Calculated properties

CuTa12Mo11O48 (Fmmm) / r2SCAN+U / formation enthalpy -2.65 eV/atom
NpB6O12 (R-3) / r2SCAN+rVV10 / formation enthalpy -2.58 eV/atom